orthorhombic Ru2BiLaO7 in Imma, no. 74 by DFT (r2SCAN) -> unsigned on-site spin magnetic moment (Ru, w/ SOC) 1.06 μB, spin contribution to the total magnetic moment with SOC 0.07 μB per formula unit